DFT results

bismuthinite (Bi₂S₃) (Pnma, orthorhombic)
functional: r2SCAN+D3(BJ)
E_f: -0.52 eV per atom
experiment: formation enthalpy = -0.2966 eV/atom (bismuthinite)

rhombohedral BaPdLiGa (R3m, rhombohedral)
functional: MS1
density of states N(E) averaged over approximately EF ± 0.2 eV: 0.709 states/eV per atom
Fermi velocity averaged over the Fermi surface: 3.591 10⁵ m/s

orthorhombic BiSeCl (Pmmn, orthorhombic)
functional: r2SCAN+D3(BJ)
crystallographic density Dx: 6.007 g/cm3
mean distance to the closest neighbouring atom: 2.818 Å
a-axis length: 4.131 Å
b lattice parameter: 5.769 Å
c-axis lattice parameter: 7.503 Å
average distance from the Bi site to its 6 nearest neighbors: 2.871 Å

tetragonal AgCu₂AsSe₄ (I4̄2m, tetragonal), using the AgCu₂AsS₄ cell parameters
functional: MACE-MPA-0 (machine-learned potential)
lowest zone-center optical phonon frequency (negative if imaginary): -41.33 1/cm

monoclinic Pb₃Zn₂Se₂Te₃ (Cm, monoclinic)
functional: MACE-MPA-0 (machine-learned potential)
GH: 7.27 GPa
aggregate Young's modulus Y (VRH): 19.06 GPa
max. Γ phonon freq. (computed cell): 210.8 1/cm
Poisson's ratio from the Hill-averaged bulk and shear moduli: 0.310
vL (polycrystal): 2.049 km s⁻¹
polycrystalline shear wave velocity: 1.075 km s⁻¹

trigonal Cd₃Hg₃S₄Te₂ (P3m1, trigonal)
functional: PBEsol
GH: 14.53 GPa
aggregate Young's modulus Y (VRH): 39.86 GPa
elastic constant C11: 72.13 GPa
elastic constant C12: 44.61 GPa
elastic constant C13: 36.78 GPa
elastic constant C33: 84.46 GPa

tetragonal RbAgCaH₄ (I4mm, tetragonal)
functional: PET-MAD-S 1.6 (machine-learned potential)
E_f: -0.03 eV per atom

SrLaAgSe3 (Cmcm)
functional: r2SCAN
atomic volume: 27.8 A^3/atom

cubic YbNi₄Cd (F4̄3m, cubic), (111)-plane biaxial strain: -2%
functional: SevenNet-0 (machine-learned potential)
atomic volume: 13.7 A^3/atom

LiYCl4 (C2/m), +2% uniaxial strain along [010]
functional: HSE06+D3
lowest zone-center optical phonon frequency (negative if imaginary): 68.86 1/cm

trigonal Mg₄HgZnTe₆ (P3m1, trigonal)
functional: r2SCAN
remark: without LO-TO splitting
highest optical phonon frequency at Γ: 280 1/cm

tetragonal CsF₂ (I4/mmm, tetragonal), applied [110]–[001] shear of +5.4%
functional: r2SCAN
density of states N(E) averaged over approximately EF ± 0.2 eV: 0.599 states/eV per atom
Fermi velocity averaged over the Fermi surface: 3.894 10⁵ m/s
energy relative to the unstrained structure: 1.790 meV/atom
shear component of the stress tensor: 0.493 GPa